Calculations on KTlBr4 (Pnna, No. 52) with HSE06 yield a cell volume per atom of 39.1 Å³ per atom. Calculations on BiPdS (P213, No. 198) with r2SCAN yield a cell volume per atom of 21.3 Å³ per atom. With HSE06+D3, we obtain for ZnAlSbTe (R3m) a cell volume per atom of 27.8 Å³ per atom. Calculations on ZnZrNb2O8 (P2, No. 3) with HSE06 yield a cell volume per atom of 11.6 Å³ per atom. With r2SCAN, we obtain for AlSiCN (P3m1, No. 156) a cell volume per atom of 10.4 Å³ per atom. With r2SCAN, we obtain for URuSb (P-62m, No. 189) a cell volume per atom of 21.1 Å³ per atom. Calculations on DyCoB4 (Pbam, No. 55) with r2SCAN yield a cell volume per atom of 9.5 Å³ per atom. With r2SCAN, we obtain for CeHg2Bi (P4/mmm, No. 123) a cell volume per atom of 27.7 Å³ per atom.